Calculated properties

4H-SiC, scandium at the silicon position next to beryllium at the silicon position (Sc_Si–Be_Si), 4H polytype, charge 0, spin 1/2, on the quasi-cubic site of Si and the quasi-cubic site of Si, about C1 symmetry, nucleus: Si with 3 C at 1.81 to 1.83 Å, 2.93 Å from the atom with the most spin | PBEsol on HSE06 geometries | net spin on the atom (in its Voronoi cell): 0.051 electrons
monoclinic HfO2 (P21/c), Nb on Hf's site next to a vacancy of O, charge -2, spin 1/2, on the O site with 4 Hf at a mean 2.20 Å, about C1 symmetry, nucleus: Hf with 7 O at 2.04 to 2.28 Å, 3.45 Å from the atom with the most spin | DD-PBE0 on HSE06 geometries | net spin on the atom (in its Voronoi cell): 0.002 electrons